| crystal | case | method | remark | log10 of the rate constant of molecular desorption in s⁻¹ (250 °C) |
|---|---|---|---|---|
| amorphous SiO2 with 4.1 OH/nm² | Si2Cl6 adsorbed on a full inhibitor layer of (dimethylamino)trimethylsilane (bound by SiMe3(NMe2) + H* → SiC3H9* + C2H7N; 2.8 per nm²), A = 1.45 nm² per cell | transition-state theory on ωB97M-V//r2SCAN+rVV10 | not checked against measurements; one patch of a glass that a learned potential made; the slab has a lower form; with estimated vibrations | 12.5 |